Simulation summary

LiScGeS3 (No. 11) / HSE06 / theoretical band gap 1.84 eV